Calculated properties

| compound | system | theory | remark | computed band gap [eV] |
|---|---|---|---|---|
| perovskite CaTiO3 | (001) film clamped to the lattice of SrVO3, space group P21/m | DFT (LDA) | not checked against measurements | 2.4 |